Computed values

r2SCAN gives Y$_{4}$TiSi$_{2}$O$_{9}$F$_{6}$ (space group Cmcm, orthorhombic) an electron effective mass of 4.10 electron masses.